## Ba3Ga4O9 [P-1], (100) surface
DFT (r2SCAN) results
surface energy: 0.7 J/m2

## KNbF6 [P4_2/mcm], (101) face
DFT (r2SCAN) results
surface energy: 0.2 J/m2

## rock-salt ScBi [Fm-3m], (100) surface
r2SCAN+rVV10 results
surface energy: 0.7 J/m2

## Cd2Ge2As3N [C2], (210) face
DFT (r2SCAN) results
surface energy: 0.6 J/m2

## YNi4Si [Cmmm], (100) surface, no spin
DFT (r2SCAN) results
surface energy: 2.1 J/m2

## Y8CN3 [R-3m], (01-12) surface
DFT (r2SCAN) results
surface energy: 1.0 J/m2

## Ti3V2Ge3 [P6_3/mcm], (10-10) face
DFT (r2SCAN) results
surface energy: 2.1 J/m2

## ZrCuSiAs [P4/nmm], (112) face
DFT (r2SCAN) results
surface energy: 1.4 J/m2

## B2 CaCd, (110) face
DFT (r2SCAN) results
surface energy: 0.7 J/m2

## YCu2Si2 [I4/mmm], (101) face
DFT (r2SCAN) results
surface energy: 1.7 J/m2

## AlOF [Pnma], (210) face
DFT (r2SCAN) results
surface energy: 1.2 J/m2

## chalcopyrite BeGeAs2, (111) face
r2SCAN+rVV10 results
remark: may be polar
surface energy: 1.2 J/m2

## B2AsP [I-42d], (211) face
r2SCAN+rVV10 results
remark: may be polar
surface energy: 2.1 J/m2

## CuCdGaS3 [C222_1], (011) face
DFT (r2SCAN) results
surface energy: 0.5 J/m2

## TbAl2Ge2 [P-3m1], (0001) face
DFT (r2SCAN) results
surface energy: 0.8 J/m2

## ZrNiAl [P-62m], (11-21) face, no spin
DFT (r2SCAN) results
surface energy: 2.0 J/m2

## Lu5Ge3 [P6_3/mcm], (10-11) face
DFT (r2SCAN) results
surface energy: 1.5 J/m2

## ordered Hf0.75Zr0.25O2 [P2], (021) face
DFT (r2SCAN) results
surface energy: 1.6 J/m2

## Co6InGe [P4/mmm], (101) face
DFT (r2SCAN) results
surface energy: 1.7 J/m2

## SbSiTe3 [R-3], (0001) face
DFT (r2SCAN) results
surface energy: 0.0 J/m2

## Fe13Ge3 [Pm-3m], (310) surface
DFT (r2SCAN) results
surface energy: 2.0 J/m2

## VPd2 [Immm], (015) face
DFT (r2SCAN) results
surface energy: 1.9 J/m2

## ZrCuGe2 [P4/nmm], (113) face
DFT (r2SCAN) results
surface energy: 1.5 J/m2

## NdAu2Al2 [P4/nmm], (112) face
DFT (r2SCAN) results
surface energy: 1.2 J/m2